Computed values

| compound | space group | system | method | remark | result |
|---|---|---|---|---|---|
| non-crystalline In-Ga oxide of metal composition In:Ga = 1:5 | - | O atom (of a hydroxyl; neighbours Ga at 1.91 Å (which has 6 O), Ga at 2.13 Å (4 O), Ga at 2.18 Å (5 O); H at 0.978 Å; 0.98 Å from the defect) at interstitial H (charge -1; as a hydroxyl; nearest metals Ga at 2.2 Å, Ga at 2.3 Å, Ga at 2.3 Å, Ga at 2.6 Å and Ga at 2.7 Å) | LAK on r2SCAN geometries | such values missed their lab check; a learned potential made the glass; metals trap two of the electrons, and in HSE06 such forms are almost never as stable as charge +1; includes a lasting rearrangement of the glass; the sign means little, as η is near 1 | quadrupole coupling C_Q of ¹⁷O -5.03 MHz; field-gradient asymmetry η 0.76 |
| a-In–Ga–Zn–O with cation ratio In:Ga:Zn = 2:1:3 | - | O atom (bonded to 2 In and 1 Zn; 2.75 Å from the defect) at interstitial H (charge -1; as H on metal; nearest metals In at 1.9 Å, In at 2.5 Å, In at 2.5 Å, Zn at 2.5 Å and Ga at 2.7 Å) | HSE06 on r2SCAN geometries | such values missed their lab check; a learned potential made the glass; usually not the lowest form at this charge | quadrupole coupling C_Q of ¹⁷O 4.15 MHz |
| a-In–Ga–Zn–O with cation ratio In:Ga:Zn = 10:1:1 | - | O atom (bonded to 3 In; 2.67 Å from the defect) at an O vacancy with one H 2.1 Å away (charge -1; as H on metal; the missing O was bonded to 3 In and 1 Zn; the metals nearest to the vacant site are In at 1.6 Å, In at 1.8 Å, Zn at 2.4 Å, In at 2.8 Å and In at 3.5 Å) | DFT (r2SCAN) | not checked against measurements; a learned potential made the glass; it may ionize in a larger cell; metals trap two of the electrons, and in HSE06 such forms are almost never as stable as charge +1; without the cell's charged background, about 0.2 eV higher per unit of positive charge; with the core hole its sign may differ | initial-state O 1s binding-energy shift (relative to its element's mean in the defect-free film) 0.04 eV; initial-state O 1s binding-energy shift (relative to the same atom without the defect) 0.03 eV |
| tetragonal strontium titanium oxide | - | iridium-for-titanium substitution (IrTi), charge +2, spin 3/2, about C1 symmetry, nucleus: Ir with 6 O at 1.89 to 1.92 Å, part of the defect and with the most spin | PBEsol on HSE06 geometries | transition-metal guests' couplings missed their lab check; some of the distortion may be the host's own; the orbital term is left out, and may be large; the isotropic part lacks core polarization | axial ¹⁹³Ir hyperfine coupling b (A∥ = a + 2b) 0.07 MHz |
| ZnInGaO4 (IGZO) | R3m, No. 160 | potassium-for-gallium substitution (KGa) | hybrid DFT (HSE06) | - | displacement of the K atom from the lattice site (charge 0) 0.03 Å |
| F at the Σ5 (001) twist grain boundary in fcc Cu | - | one solute atom per 0.64 nm² | DFT (r2SCAN) | only its sign was checked against measurements | Rice-Wang change in the work of separation per solute atom (negative if embrittling) (solute at its most stable site on either fracture surface) -1.78 eV; change in the work of separation per area (solute at its most stable site on either fracture surface) -0.45 J/m² |
| gaseous AlMe2(O2CH) | - | name: (formato)dimethylaluminium | binary-encounter-Bethe (BEB) theory on G0W0 levels//ωB97X-D3(BJ) | not checked against measurements | total electron-impact ionization cross section at 12 eV 0.281 Å²; total electron-impact ionization cross section at 15 eV 1.55 Å²; total electron-impact ionization cross section at 20 eV 4.65 Å²; total electron-impact ionization cross section at 30 eV 9.30 Å²; total electron-impact ionization cross section at 50 eV 13.2 Å²; total electron-impact ionization cross section at 70 eV 14.1 Å² |
| diamond-cubic Ge | Fd-3m | P on Ge's site next to P on Ge's site, net spin 1 μB at charge +1 and 0 μB at charge 0 | HISS | the pair isn't bound at some charges; from an extrapolated curve; such barriers missed their lab check, and real ones can be far lower | classical capture barrier from the configuration-coordinate curves (electron capture at charge +1) 0.14 eV |
| amorphous In-Zn oxide (In:Zn = 1:5) | - | O atom (neighbours Zn at 1.88 Å (which has 3 O), Zn at 2.03 Å (4 O), Zn at 2.03 Å (5 O), In at 2.15 Å (6 O)), defect-free, quenched sample 6, 1 eV broadening, energy scale calibrated to ZnO's measured peak | r2SCAN with half a core hole | such values missed their lab check; a learned potential made the glass | onset of the O K-edge absorption (where the cross-section reaches 0.25 Mb) 531.60 eV; centroid of the O K-edge absorption (over 528 to 548 eV) 539.04 eV; peak energy of the O K-edge absorption (1st of 3 peaks) 534.1 eV; peak energy of the O K-edge absorption (2nd of 3 peaks) 537.9 eV; peak energy of the O K-edge absorption (3rd of 3 peaks) 542.9 eV |
| HfB2 (hafnium diboride) | P6/mmm, No. 191 | oxygen at an interstitial site (O_i), at 1 bar O2, assuming no compound formation | PBEsol on rescaled r2SCAN geometries | not checked against measurements | log10 of the solubility in O atoms per host atom (100 °C) -30.7; log10 of the solubility in O atoms per host atom (400 °C) -19.3; log10 of the solubility in O atoms per host atom (800 °C) -14.0 |
| interstitial H in amorphous Sn-Zn oxide (Sn:Zn = 1:2) | - | 154-atom sample no. 5 | hybrid DFT (HSE06) | a learned potential made the glass; the activation energy is too high, to judge by measurements on In-Ga-Zn oxides | long-range migration barrier from the deepest site (charge +1) 1.22 eV |
| 4H-carborundum | - | complex of a titanium-for-silicon substitution and a fluorine-for-carbon substitution (TiSi–FC), 4H polytype, charge 0, spin 1/2, on the hexagonal site of Si and the quasi-cubic site of C, about Cs symmetry, nucleus: C with 4 Si at 1.85 to 1.89 Å, 3.53 Å from the atom with the most spin, mean of 2 alike | DD-PBE0 on HSE06 geometries | - | isotropic ¹³C hyperfine coupling a 10.3 MHz; axial ¹³C hyperfine coupling b (A∥ = a + 2b) 1.99 MHz; net spin on the atom (in its Voronoi cell) 0.018 electrons |
| hydroxylated β-Ga2O3(010) (5.8 terminal OH/nm², 5.8 bridging OH/nm²) | - | surface O atom (bonded to H and Ga, and to Zn of the adsorbate; 0.2 Å below the adsorbate-free surface's top heavy atom; one of 2 alike) beside the adsorbed product of the step O-H* + O-ZnEt* → (O)2Zn* + C2H6 (earlier: ZnEt2 binds at O-H and loses Et as C2H6), at a coverage of 0.73/nm² | HSE06 ΔSCF on r2SCAN+rVV10 geometries | its lab check passed, but had no case like this; the product may have lower forms | core-level O 1s binding energy (from the vacuum level of the adsorbate-free surface, calibrated to one measured line) 537.35 eV; core-level O 1s binding-energy shift (relative to the substrate's own line) 1.60 eV |
| Al2O3 (amorphous, bare surface) | - | surface Al atom (bonded to 3 O, and to S of the adsorbate; level with the adsorbate-free surface's top heavy atom) beside reacted EtSH (split into C2H5S (on Al) and H (on O)), at a coverage of 0.90/nm² | r2SCAN ΔSCF on r2SCAN+rVV10 geometries | its lab check passed, but had no case like this; one small patch, and a learned potential made the glass; its calibration, in a metal, may not carry over; other products may be lower | core-level Al 2p3/2 binding energy (from the vacuum level of the adsorbate-free surface, calibrated to one measured line) 79.33 eV |
| Mo3Al | Pm-3n | Cr on Mo's site | RPBE on r2SCAN geometries | not checked against measurements | solution energy (against bulk Cr and bulk Mo) 0.45 eV |
| a-In–Ga–Zn–O with cation ratio In:Ga:Zn = 2:3:1 | - | O atom (bonded to 3 Ga; 2.48 Å from the defect) at an O vacancy (charge 0; the missing O was bonded to 2 In and 1 Ga; nearest metals Ga at 1.5 Å, In at 2.4 Å, In at 2.5 Å, Zn at 2.9 Å and Ga at 2.9 Å) | DFT (r2SCAN) | not checked against measurements; a learned potential made the glass; with the core hole its sign may differ | initial-state O 1s binding-energy shift (relative to its element's mean in the defect-free film) 0.67 eV; initial-state O 1s binding-energy shift (relative to the same atom without the defect) 0.12 eV |
| gaseous In(acac) | - | name: (acetylacetonato)indium | G0W0@ωB97X-D3(BJ)//ωB97X-D3(BJ) | not checked against measurements | binding energy of occupied level 14 (counted from the highest, with levels of like energy grouped) 17.6 eV; binding energy of occupied level 15 (counted from the highest, with levels of like energy grouped) 19.1 eV; binding energy of occupied level 16 (counted from the highest, with levels of like energy grouped) 22.6 eV; binding energy of occupied level 17 (counted from the highest, with levels of like energy grouped) 23.7 eV; binding energy of occupied level 18 (counted from the highest, with levels of like energy grouped) 24.0 eV; binding energy of occupied level 19 (counted from the highest, with levels of like energy grouped) 24.6 eV |
| H interstitial in 1:1:1 (In:Ga:Mg) amorphous In-Ga-Mg oxide | - | S6 (154-atom structural model) | DD-PBE0 + transition-state theory with r2SCAN prefactors | a learned potential made the glass; the activation energy is too high, to judge by measurements on In-Ga-Zn oxides | activation energy of the defect's diffusivity (charge +1, 100 to 400 °C) 1.23 eV; log10 of the diffusivity's Arrhenius prefactor in cm²/s (charge +1, 100 to 400 °C) -1.1 |
| reaction Ir(C2H4)2Cp(g) + 5/2 CH3OH(g) → Ir(s) + 9/2 C2H4(g) + 5/2 HCHO(g) | - | - | CCSD(T) with measured sublimation enthalpies | - | reaction enthalpy at 298 K 2.60 eV |
| an O vacancy with added N near the interface of amorphous Al2O3 on ZnO(11-20) | - | 0.5 Å into the ZnO from interface 1 | hybrid DFT (HSE06) | one site in one model; includes a wider rearrangement of the stack; this method missed its lab check | transition level above valence band of ZnO (+3/-1) 1.21 eV |
| reaction NiCp(NO)* → Ni(cyclo[CCHCHCHCH])(NO)* + H* on Al/Ni-terminated NiAl(110) precovered with 22.4 Ni per nm² | - | supercell area of 0.94 nm² | harmonic transition-state theory on r2SCAN+rVV10//rev-vdW-DF2 | the same calculation in rev-vdW-DF2 missed its lab check on clean surfaces' barriers; the surface itself rearranges; may include the slab's own magnetism; the layer rearranges into a higher form than its reference, and a lower one may exist; may be too fast, as any rise to the separated fragments isn't counted | log10 of the reaction probability per collision from the gas (300 °C) 0.0 |
| gas-phase CH3OH activation by IrCl(CO)2 through oxidative addition to yield IrH(CH3O)Cl(CO)2 | - | - | ωB97X-D3(BJ) | - | Hirshfeld charge on the Ir in the product 0.25 e |
| interstitial metal atom, La, in a-SiN:H with hydrogen concentration of 20 at.% | - | q = +1 e, averaged over the simulation cells | HSE06 on r2SCAN geometries | not checked against measurements; the glass is a bond-switching model; a lower path may be missing; the guest binds to a flaw of the glass in some cells | barrier to migrate 10 Å from its lowest site 4.58 eV |
| homogeneous gas-phase protolytic reaction between Ta(CH3)3Cl2 and HBr producing Ta(CH3)3BrCl and HCl | - | - | transition-state theory with Eckart tunneling on r2SCAN-D4//ωB97X-D3(BJ) | the same calculation in ωB97M-V missed its lab check on rates | log10 of the rate constant in cm³ molecule⁻¹ s⁻¹ (100 °C, high-pressure limit) -20.1; log10 of the rate constant in cm³ molecule⁻¹ s⁻¹ (200 °C, high-pressure limit) -18.7; log10 of the rate constant in cm³ molecule⁻¹ s⁻¹ (300 °C, high-pressure limit) -17.7; log10 of the rate constant in cm³ molecule⁻¹ s⁻¹ (400 °C, high-pressure limit) -17.0 |